DFT results

We ran PBEsol on HSE06 geometries on La on Hf's site next to Mg on Hf's site in HfO2 [Pca21] (charge 0, spin 1/2, about C1 symmetry) (remark: the electron may be partly the host's own) and found that its total net spin on hafnium atoms is -0.03 electrons, its total net spin on lanthanum atoms is 0.00 electrons, its total net spin on magnesium atoms is 0.00 electrons and its total net spin on oxygen atoms is 1.03 electrons.